| compound | system | functional | remark | ground-state Bader charge of Mo [e] | Bader charge of Mo with the core hole (hole charge included) [e] | initial-state Mo 3d5/2 CLS range over like atoms (max − min) [eV] |
|---|---|---|---|---|---|---|
| bare Mo(110) surface | surface Mo atom (bonded to 10 Mo, and to Cl of the adsorbate; level with the adsorbate-free surface's top heavy atom; one of 7 alike) beside reacted Si2Cl6 (split into 2 × ClSi (on Mo) and 4 × Cl (on Mo)), adsorbate coverage of 0.89 per nm² | r²SCAN on r²SCAN+rVV10 geometries | other products may be lower | 0.16 | -0.26 | 0.09 |